Calculated properties

NiRh2O6 [P42/mnm], neutral O vacancy by r2SCAN => change in net magnetic moment per vacancy 1.79 Bohr magnetons
monoclinic GaAlO3 [C2/m] by HSE06 => atomic volume 9.8 Å3/atom
MnIr$_2$Pd [P4/nmm, tetragonal] by r2SCAN => maximum on-site magnetic moment 3.86 Bohr magnetons, μ_0M_s 0.00 T, modulus of the electron spin polarization P(E$_F$) 0.00 %, ferromagnetic stabilization energy relative to the lowest competing magnetic order -181 meV per magnetic atom
LiBiO$_2$(OH)$_2$ [C2/m, monoclinic], scheme: MBD-FI, parts: layers by HSE06+TS (on r2SCAN+D4's structures) (remark: unreliable with an alkali metal) => interlayer binding energy at the HSE06+TS level 67.2 meV/Å²
PbY$_8$Ta$_3$O$_{21}$ [P1, triclinic] by r2SCANh => calculated band-gap energy 2.84 eV
Li$_3$YI$_6$ [C2, monoclinic] by r2SCAN+U, at the ground state's structure => predicted Ce³⁺ 5d level position below the host CBM 0.91 eV
ordered Ba$_{0.5}$Sr$_{0.5}$O$_2$ [C2/m, monoclinic] by HSE06 => calculated smallest direct gap 4.71 eV, calculated band gap including spin-orbit coupling 4.71 eV
CuZn$_7$Be$_7$InS$_{16}$ [R3m, rhombohedral] by r2SCAN => shear modulus G 43 GPa, Young's modulus E 110 GPa
Ca$_2$Y$_3$Ge$_3$ [P6$_3$/mcm, hexagonal] by PBEsol => mass density 4.69 g/cm^3, formation energy ΔE$_{cp}$ relative to the most competing phases 41 meV per atom, Fermi-level density of states 0.35 per eV per atom
Na2BeSiSe4 [I-4], (301) surface by r2SCAN => surface energy per unit area 0.36 J/m2
CsCa$_3$BiTi$_3$Ta$_2$O$_{16}$ [P-1, triclinic] by HSE06 => calculated smallest direct gap 3.54 eV
Bi$_2$Cd$_3$I$_{12}$ [P-31m, trigonal], $\mathrm{Tl_{Cd}}$ center by r2SCAN+rVV10, against HSE06's band edges => acceptor level position above E$_v$ 1.43 eV, energy separation between the deepest defect level and the nearest band edge 1.43 eV, peak emission energy E$_{em}$ of the defect 1.23 eV, classical capture barrier 0.93 eV
Rb$_2$AcF$_5$ [Cmcm, orthorhombic] by r2SCAN => calculated band-gap energy 6.26 eV
CsPd$_2$Rh$_2$O$_8$ [Cmcm, orthorhombic] by r2SCAN => mass density 4.93 g/cm^3, formation energy ΔE$_{cp}$ relative to the most competing phases -1 meV per atom, cohesive energy 4.15 eV per atom, Fermi-level density of states 0.16 per eV per atom
ZnInAl$_4$As$_5$Te [Pc, monoclinic] by HSE06 with spin-orbit coupling where it matters, averaged at 300 K, over all directions => average effective mass of holes with the HSE06 hybrid functional 0.55 mₑ
Sc$_3$RhS$_6$(1 0 0) surface [Fdd2, orthorhombic], slab: large by the study of adsorption in HSE06+D4 (starting from r2SCAN+rVV10's structures) => energy of adsorption of hydrogen from D4-corrected HSE06 -0.65 eV